* Cr2CuO4 (No. 227): PBE+U net magnetization 0.7 Bohr magnetons per atom [lab value: Cr2CuO4 (phase not stated): saturation moment per atom = 0.1 μB (4.2 K, at 7400 Oe, saturation magnetisation)]
* Hf2CaSr2O7 (No. 107): MACE-MPA-0+D3(BJ) (machine-learned potential) wavenumber of the lowest-lying optical phonon at the Brillouin zone centre (negative if imaginary) -112.6 cm^-1
* FePbO2 (No. 123): SevenNet-l3i5 (machine-learned potential) (remark: doubtful: it relaxed to a cell whose proportions differ from the given one's by over 8%) V/N 15 Å3/atom
* ordered Cd0.5Zn0.5O (No. 115), ε_[100] = +1.5%, uniaxial: PET-MAD-S 1.6 (machine-learned potential) V/N 14 Å3/atom